Simulation summary

[optB88-vdW//rev-vdW-DF2] CH3CHOH on F-precovered Rh(111) (9.9 F/nm²), lateral cell area: 1.01 nm² (remark: the same calculation in rev-vdW-DF2 missed its lab check on clean surfaces; includes a transfer of charge that depends on the cell, and is probably overstated; it binds differently on the clean surface): weakening of adsorption relative to the clean surface (positive if weaker) = -1.35 eV
[optB88-vdW//rev-vdW-DF2] NH2NH on Mo(110) with 1.7 preadsorbed C6H6 per nm², lateral cell area: 1.75 nm² (remark: the same calculation in rev-vdW-DF2 missed its lab check on clean surfaces; the clean surface's cell may differ in width): weakening of adsorption relative to the clean surface (positive if weaker) = 0.30 eV